We ran DFT-HSE06 on Zn2SnS4 (zinc tin sulfide) (I-42m) and found that its calculated smallest valence-to-conduction band separation at the same k-point is 2.80 eV.